First-principles data

Q: What does LAK on r2SCAN geometries give for an In atom (bonded to 4 O and 1 H; to 5 O without the defect; 1.83 Å from the defect) at an O vacancy holding one H (charge +1; as H on metal; the missing O was bonded to 2 In and 2 Zn; nearest metals Zn at 1.7 Å, In at 2.3 Å, Zn at 2.4 Å, In at 2.8 Å and Zn at 4.3 Å) in amorphous InGaZnO4 with a low mass density of 5.24 g cm⁻³ (remark: such values missed their lab check, which had only other elements; a learned potential made the glass; includes a lasting rearrangement of the glass)?
A: The C_Q (e²qQ/h) of ¹¹⁵In is -164 MHz.